Computed values

[r2SCAN-D4//ωB97X-D3(BJ)] gas-phase dissociative ionization e⁻ + MgCp(SMe) → MgCp + SMe⁺ (rearranged) + 2 e⁻ (remark: not checked against measurements): Eth (thermochemical, 0 K) = 11.10 eV
[ωB97M-V//ωB97X-D3(BJ)] the gas-phase dissociative electron attachment e⁻ + SeH(NiPr2) → Se(NiPr2) + H⁻ (remark: not checked against measurements): Eth (thermochemical, 0 K) = 1.83 eV